DFT results

formula	symmetry	system	functional	remark	result
tetragonal HfRu2Cd	No. 123	-	HSE06	without LO-TO splitting	highest Γ-point phonon frequency 235 1/cm
monoclinic Mg3Zn2O5	No. 12	biaxially strained by -0.75% in the (010) plane	r²SCAN+D3(BJ)	-	theoretical bandgap 3.52 eV